Computed values

| Crystal | Space group | System | Functional | Remark | Result |
|---|---|---|---|---|---|
| Tb2Cr2C3 | C2/m | - | r2SCAN+DMFT at 600 K with a fixed double counting | 4f levels left out | magnetic-ion share of the DMFT DOS at the gap edge where that share is smaller (0 if gapless or if a wide band sets the gap) 0.00 % |
| orthorhombic Ti₂ZnGa₃ | Cmmm | (130) surface | r²SCAN | - | specific surface energy 1.69 J m⁻² |
| orthorhombic KSbTeO₆ | Imma | - | HSE | - | calculated band-gap energy 2.90 eV |
| rhombohedral Zr₂FeCo₃ | R3̄m | (202̄5) surface | r²SCAN | - | specific surface energy 2.30 J m⁻² |